Within DFT-r2SCAN, Cr1 Pd1 V1 (P4/nmm) is found to have a resistivity × MFP, worst axis of 70.3 ×10⁻¹⁶ Ω m².
Within DFT-r2SCAN, B4 Ga3 La1 O12 (R32) is found to have a K_0 of 188 GPa.
O7 P2 Rb1 Y1 (P21/c) was studied in DFT-r2SCAN, where its occupation n_4p per Rb atom equals 6.0, its occupied Rb 4p band center relative to the valence band maximum equals -8.53 eV, its occupation n_4d per Y atom equals 1.1, its occupied Y 4d band center relative to the valence band maximum equals -3.31 eV, its occupation n_3p per P atom equals 1.1 and its occupied P 3p band center relative to the valence band maximum equals -4.91 eV.
Within r2SCAN+rVV10, C3H7O5P (P21/c) is found to have an average Bader charge of C of 0.31 e, an average Bader charge of H of 0.34 e, an average Bader charge of P of 3.66 e and an average Bader charge of O of -1.39 e.
Within DFT-r2SCAN, Al1 Sc1 Zn2 (Amm2) is found to have an average volume per atom of 16.4 Å^3/atom.
Fe2 O7 Sc2 (Fd-3m) was studied in r2SCAN+U, where its real permittivity ε′ at 633 nm equals 4.1 and its absorptive part ε_2 of the complex permittivity for 633 nm light equals 3.3.
Ac1 Al3 O7 Sr1 (Cmm2) was studied in DFT-r2SCAN, where its electron effective mass along a equals 0.41 m₀, its electron effective mass along the b axis equals 0.42 m₀ and its electron effective mass along [001] equals 0.43 m₀.
Within DFT-r2SCAN, In2 La3 Pd4 (C2/m) is found to have an occupation n_5s per In atom of 1.2, an occupied In 5s band center relative to the Fermi level of -5.92 eV, an occupation n_5p per In atom of 2.1 and an occupied In 5p band center relative to the Fermi level of -2.21 eV.
Within r2SCAN+U shifted to the HSE06 gap, Ni3(SeO3)3·H2O (P-1) is found to have an optical absorption edge at 1 μm⁻¹ (direct transitions only) of 4.59 eV, a calculated optical absorption onset relative to E_g of 0.04 eV, an optical absorption edge at 10 μm⁻¹ (direct transitions only) of 5.38 eV, a direct-transition absorption coefficient α(589 nm) of 0.00 per μm and a maximum theoretical PV efficiency for a 0.5-micrometer-thick absorber (direct absorption only) of 0.0 %.
Bi4 In1 Se7 (P-3m1) was studied in r2SCAN+rVV10, where its bare plasma frequency ω_pl equals 1.52 eV, its v_F,rms equals 1.87 ×10⁵ m/s, its ρ·λ equals 43.7 ×10⁻¹⁶ Ω m², its ω_p,min equals 0.62 eV, its max. plasma freq. equals 1.80 eV and its resistivity–mean free path product along the best axis equals 31.8 ×10⁻¹⁶ Ω m².
Within DFT-r2SCAN, Eu2 Ga9 Rh3 (Cmcm) is found to have a calculated band gap of 0.00 eV.
Within r2SCAN+U, La1 Ni1 O6 Sr1 Ta1 (Cm) is found to have a spin splitting between the valence band edges of 0.03 eV and a width of the fully spin-polarized energy window above the CBM of 0.02 eV.
Within r2SCAN+U, Fe1 Li4 O6 Ru1 (C2) is found to have a C46 of -18.4 GPa.
Within DFT-r2SCAN, WPd5Ag2 (I4/mmm) is found to have a real permittivity ε′ at 633 nm of -5.2 and an absorptive part ε_2 of the complex permittivity for 633 nm light of 37.
Sc2Pt4GaSn (Amm2) was studied in DFT-r2SCAN, where its average Bader volume of Sc equals 10.3 Å^3, its average Bader volume of Pt equals 22.5 Å^3, its average Bader volume of Ga equals 13.2 Å^3 and its average Bader volume of Sn equals 17.2 Å^3.
Cu4 Rh3 (I4/mmm) was studied in DFT-r2SCAN, where its average Bader charge of Rh equals -0.13 e and its average Bader charge of Cu equals 0.10 e.
B1 Ge1 La1 Rh3 (Cmcm) was studied in DFT-r2SCAN, where its unscreened intraband plasma energy equals 2.53 eV, its minimum Drude plasma frequency over polarization directions equals 2.12 eV, its energy of the lowest-lying plasmon equals 11.68 eV, its solar energy absorption of an opaque layer equals 49 %, its luminous transmittance T_lum for a 10 nm thin film equals 26 % and its hyperbolic bandwidth equals 0.00 eV.
Bi1 Rb1 S2 (R3m) was studied in r2SCAN+rVV10, where its electron effective mass in the ab plane equals 0.19 m₀ and its electron effective mass along [001] equals 1.3 m₀.
Within r2SCAN+rVV10 shifted to the HSE06 gap, Rb2 Sn1 Te4 Zn1 (I-42m) is found to have a n_∞ of 2.61, a high-frequency dielectric constant ε_∞ of 6.84, a refractive index at 589 nm of 3.09, an optical anisotropy Δn in the long-wavelength limit of 0.341, an optical birefringence at 589 nm of 0.471 and an optical absorption edge at 1 μm⁻¹ (direct transitions only) of 2.24 eV.
Within r2SCAN+U, Bi5 Fe1 O15 Ti3 (Cm) is found to have a ΔE_f of -2.13 eV/atom.
C1 Nb1 Sc1 Sn1 (P-6m2) was studied in DFT-r2SCAN, where its EFG V_zz (Sc) equals 1.45 ×10²¹ V/m², its EFG asymmetry parameter η at the Sc site equals 0.00, its absolute value of the nuclear quadrupole coupling constant of scandium equals 7.73 MHz, its Sc NQR frequency ν_NQR (highest line) equals 1.66 MHz, its EFG V_zz (Nb) equals 2.57 ×10²¹ V/m² and its EFG asymmetry parameter η at the Nb site equals 0.00.
Within DFT-r2SCAN, C3 K1 N5 O4 (P21/c) is found to have an EFG V_zz (K) of 1.53 ×10²¹ V/m², an EFG asymmetry parameter η at the K site of 0.29, an absolute value of the nuclear quadrupole coupling constant of potassium of 2.23 MHz and a K NQR frequency ν_NQR (highest line) of 1.13 MHz.
Within r2SCAN+U, Ce5 Nb2 O12 (C2/m) is found to have an EFG V_zz (Nb) of -7.45 ×10²¹ V/m², an EFG asymmetry parameter η at the Nb site of 0.25, an absolute value of the nuclear quadrupole coupling constant of niobium of 57.7 MHz and a Nb NQR frequency ν_NQR (highest line) of 9.56 MHz.
Cs3 Fe1 S3 (Cmce) was studied in r2SCAN+rVV10, where its pressure derivative of the band gap equals -15.7 meV/GPa, its calculated derivative of the band gap with respect to ln V equals 0.32 eV, its calculated volume deformation potential of the minimum direct band gap equals 0.32 eV, its volume dependence of the magnetic moment, ∂ln m/∂ln V equals 0.11 and its hydrostatic bulk modulus equals 20.7 GPa.
strontium bismuth tantalate (Cmc21) was studied in r2SCAN+rVV10 shifted to the HSE06 gap, where its optical absorption edge at 1 μm⁻¹ (direct transitions only) equals 4.19 eV, its calculated optical absorption onset relative to E_g equals 0.61 eV, its optical absorption edge at 10 μm⁻¹ (direct transitions only) equals 4.51 eV, its direct-transition absorption coefficient α(589 nm) equals 0.00 per μm and its maximum theoretical PV efficiency for a 0.5-micrometer-thick absorber (direct absorption only) equals 0.3 %.
Within DFT-r2SCAN, Cs3 O16 P3 Re4 (P-43m) is found to have an electron density-of-states effective mass of 4.9 m₀, a 300 K effective density of conduction-band states N_C of 2.7e+20 per cm³, an energy offset of the next same-spin conduction band of 0.24 eV, a ΔE from CBM to opposite-spin CBM of 0.35 eV, a hole eff. mass of 7.9 m₀ and a hole density-of-states effective mass of 6.0 m₀.
Ag3TeI (R3) was studied in r2SCAN+rVV10, where its closest Ag–Te contact distance equals 2.78 Å and its closest Ag–I contact distance equals 2.96 Å.
Within r2SCAN+rVV10, Ce3 Cs3 Te8 Th1 (R-3m) is found to have an EFG V_zz (Cs) of -7.91 ×10²¹ V/m², an EFG asymmetry parameter η at the Cs site of 0.46, an absolute value of the nuclear quadrupole coupling constant of cesium of 0.656 MHz, a Cs NQR frequency ν_NQR (highest line) of 0.138 MHz, an EFG V_zz (Th) of 4.96 ×10²¹ V/m² and an EFG asymmetry parameter η at the Th site of 0.00.
C6H4N2O7U (C2) was studied in r2SCAN+rVV10, where its distance to the convex hull equals 192 meV/atom, its cohesive energy of the solid equals 5.59 eV/atom, its volumetric mass density equals 3.00 g/cm^3 and its spin-orbit-corrected formation energy per atom equals -1.038 eV/atom.
Ga2 Ir1 La1 Pt1 (P4/nmm) was studied in DFT-r2SCAN, where its K_0 equals 136 GPa.
Within DFT-r2SCAN, C1 N2 Ti4 (Cmcm) is found to have an unscreened intraband plasma energy of 2.34 eV, a minimum Drude plasma frequency over polarization directions of 1.91 eV, an energy of the lowest-lying plasmon of 13.37 eV, a plasmonic FOM (−Re ε/Im ε) at 633 nm of 0.15, a solar energy absorption of an opaque layer of 42 % and a luminous transmittance T_lum for a 10 nm thin film of 27 %.
Within r2SCAN+rVV10, Tl4Y3NpSe8 (R-3m) is found to have a calculated band gap of 1.29 eV.